Task: estimate the PBEsol result for a (1 0 0)-oriented surface of LaScGe (lanthanum scandium germanide) (I4/mmm) (4.3 Å slab).
Answer: density of states within about 0.2 eV of the Fermi level 1.231 states/eV per atom